With a dielectric-dependent hybrid + SOC, we obtain for the BaZr<sub>0.25</sub>Sn<sub>0.75</sub>O<sub>3</sub>/PbHf<sub>0.75</sub>Sn<sub>0.25</sub>O<sub>3</sub> interface, strained to BaZr<sub>0.25</sub>Sn<sub>0.75</sub>O<sub>3</sub> (001) a valence band discontinuity ΔE<sub>v</sub> (positive if higher in BaZr<sub>0.25</sub>Sn<sub>0.75</sub>O<sub>3</sub>) of -1.172 eV, a theoretical band gap E<sub>g</sub> of BaZr<sub>0.25</sub>Sn<sub>0.75</sub>O<sub>3</sub> of 4.646 eV and a theoretical band gap E<sub>g</sub> of PbHf<sub>0.75</sub>Sn<sub>0.25</sub>O<sub>3</sub> of 3.145 eV.
Calculations on β-Al1.25In0.25Ga0.5O3/β-AlGaO3 on β-Al1.25In0.25Ga0.5O3(001) with a dielectric-dependent hybrid + SOC (remark: this method failed a lab check: barrier for holes) yield a valence band discontinuity ΔE<sub>v</sub> (positive if higher in β-Al<sub>1.25</sub>In<sub>0.25</sub>Ga<sub>0.5</sub>O<sub>3</sub>) of -0.077 eV.
With a dielectric-dependent hybrid + SOC, we obtain for the LaScO<sub>3</sub>/YScO<sub>3</sub> interface, strained to SrSnO<sub>3</sub> (001) a valence band discontinuity ΔE<sub>v</sub> (positive if higher in LaScO<sub>3</sub>) of -0.097 eV, a theoretical band gap E<sub>g</sub> of LaScO<sub>3</sub> of 6.173 eV and a theoretical band gap E<sub>g</sub> of YScO<sub>3</sub> of 6.313 eV.
With HSE06 + SOC, we obtain for the GaSb/Cd<sub>0.625</sub>Mg<sub>0.375</sub>S<sub>0.25</sub>Se<sub>0.1875</sub>Te<sub>0.5625</sub> interface, strained to GaSb (110) a valence band discontinuity ΔE<sub>v</sub> (positive if higher in GaSb) of 1.242 eV, a theoretical band gap E<sub>g</sub> of GaSb of 0.593 eV and a theoretical band gap E<sub>g</sub> of Cd<sub>0.625</sub>Mg<sub>0.375</sub>S<sub>0.25</sub>Se<sub>0.1875</sub>Te<sub>0.5625</sub> of 1.776 eV.